DFT results

a TiIrSi(010) slab in Pnma (7.7 Å thick) was studied in PET-MAD-S 1.6 (machine-learned potential), where its surface formation energy equals 2.78 J m⁻².